Calculated properties

When orthorhombic boron oxide (Fdd2, #43) is calculated with r²SCAN+rVV10, the magnetic moment is 0.00 μB per atom. When tetragonal LaCu2Au4 (P4_2/ncm, #138) is calculated with r2SCAN, the magnetic moment is 0.00 μB per atom. We ran r²SCAN+rVV10 on Zn2GaSbN4 (I-4) and found that its magnetic moment is 0.00 μB per atom. When monoclinic Mn3FeB16 (P2/m, #10) is calculated with r2SCAN, the magnetic moment is 0.03 μB per atom.